DFT results

1. monoclinic Pd₅Se₄ (P2₁/c), selenium-site iodine (I(Se)) (site 1 of 2), site fraction 1/16: HSE06 DOS within ~0.4 eV of EF 0.349 states/eV per atom
2. Al4Zr2C5 (R-3m), Mn substituting for Al (site 1 of 2), 1 in 12: PBEsol DOS within ~0.4 eV of EF 0.117 states/eV per atom, spin polarization P close to the Fermi level 9.20 %, M_tot per cell 1.999 μB, max. atomic spin moment ms 1.614 μB
3. monoclinic La₄PPdS₂ (P2/m): MS1 DOS within ~0.4 eV of EF 0.644 states/eV per atom
4. hexagonal B₆CrTa₂ (P6/mmm), neutral chromium vacancy defect (v(Cr)), 36 atoms per supercell: r2SCAN DOS within ~0.4 eV of EF 0.213 states/eV per atom, spin polarization P close to the Fermi level 2.93 %
5. rhombohedral Cu₉YZr₂ (R3̄m), neutral zirconium-on-copper antisite (Zr(Cu)) (site 1 of 3), 36 atoms per supercell: r2SCAN DOS within ~0.4 eV of EF 0.781 states/eV per atom
6. trigonal Co₂Fe₂Mn (P3m1), iron-site gallium (Ga(Fe)) (next to 9 Fe and 3 Mn), 6.25% Ga doping: r2SCAN DOS within ~0.4 eV of EF 0.897 states/eV per atom, spin polarization P close to the Fermi level -65.22 %, M_tot per cell 99.08 μB, max. atomic spin moment ms 3.542 μB
7. YPo (Fm-3m): HSE06 DOS within ~0.4 eV of EF 0.677 states/eV per atom
8. tetragonal GeSb₄Zn₃ (I4̄2m), neutral zinc self-interstitial (Znᵢ), 32 atoms per supercell: SCAN+rVV10 DOS within ~0.4 eV of EF 0.362 states/eV per atom